a-HfO2 functionalized with OH at 6.7 groups/nm², Ti atom (bonded to 4 F, and to 2 O of the surface) of intact adsorbed TiF4, coverage 0.84 per nm²
functional: r2SCAN+rVV10
remark: one small patch, and a learned potential made the glass; partly dissociated, with a bond stretched by over 18%; a bond of the surface opens
shortest Ti–F bond length: 1.77 Å
largest bond length d(Ti–F): 2.08 Å
smallest r(Ti–O) to a substrate atom: 1.98 Å
longest Ti–O(surf) bond length: 2.03 Å
height along the surface normal, measured from the adsorbate-free slab's topmost heavy atom: 0.0 Å